{"formula": "clean Ge(100)-p(2×2) buckled-dimer surface after addition of 12.5 F atoms per nm²", "case": "recoil ejection of F from the surface, individual trajectory of fluorine recoiling perpendicularly outward from the very top of the slab, initial kinetic energy 5.395 eV, 1 F–Ge bond to the surface, 0 K, 1.28 nm² cell", "xc": "r2SCAN molecular dynamics", "surface-normal KE of F (t = 7.74 fs) [eV]": 3.69, "surface-normal KE of F (t = 17.82 fs) [eV]": 1.92, "surface-normal KE of F (t = 31.9 fs) [eV]": 1.02, "surface-normal KE of F (t = 47.17 fs) [eV]": 0.67, "surface-normal KE of F (t = 70.05 fs) [eV]": 0.45}
{"formula": "initially bare Al(110), then modified (added F: 2.2 per nm²)", "case": "recoil ejection of F from the surface, kick along the outward normal to the F atom, which has 1 F-Al bond to the surface and is outermost, 0.90 nm² cell at 0 K, one trajectory after a recoil of 7.01 eV", "xc": "r2SCAN molecular dynamics", "surface-normal KE of F (t = 6.65 fs) [eV]": 5.52, "surface-normal KE of F (t = 14.4 fs) [eV]": 3.90, "surface-normal KE of F (t = 21.99 fs) [eV]": 2.92, "surface-normal KE of F (t = 32.55 fs) [eV]": 2.20, "surface-normal KE of F (t = 44.51 fs) [eV]": 1.81, "surface-normal KE of F (t = 55.23 fs) [eV]": 1.63}